Calculated properties

DFT-PBEsol run on a single Pt adatom on Rh(111) under 1.5% of biaxial compression finished: nearest Rh neighbor distance at the minimum-energy binding site = 2.53 Å, adatom z coordinate at its ground-state site, with the clean surface's topmost atom at z = 0 = 2.02 Å, q_Bader at the most stable adsorption site = -0.20 e, adatom local spin magnetic moment, magnitude, by Hirshfeld analysis at the energetically most favourable site = 0.00 Bohr magnetons, energy cost of moving from the fcc to the hcp hollow = 0.067 eV